Computed values

| crystal | space group | method | mean hole effective mass mh* [m0] |
|---|---|---|---|
| Al4Ge3Sb4SiO24 | Pmm2 | r²SCAN+rVV10, averaged at 300 K | 1.42 |
| MgGa2SiN4 | No. 121 | r²SCAN, averaged at 300 K, over all directions | 1.24 |